Compound, Symmetry, System, Theory, Result
Pd4Cu2AgH3, I4mm, -, r2SCAN+rVV10, bulk modulus 168 GPa
ordered Mg0.375Cd0.625Se2, "R-3, no. 148", temperature: 300, r2SCAN+rVV10, lattice thermal conductivity in its best direction at 300 K by the Boltzmann equation in r2SCAN 1.52 W/(m K); mean lattice thermal conductivity with one isotope of each element at 300 K by the Boltzmann equation in r2SCAN 1.51 W/(m K); share of the heat-carrying phonons' scattering that is by four-phonon collisions at 300 K by the Boltzmann equation in r2SCAN 9.1 %; free path beyond which half of the heat is carried at 300 K by the Boltzmann equation in r2SCAN 39.2 nm; lattice thermal conductivity along a at 300 K by the Boltzmann equation in r2SCAN 1.48 W/(m K); lattice thermal conductivity along b at 300 K by the Boltzmann equation in r2SCAN 1.48 W/(m K)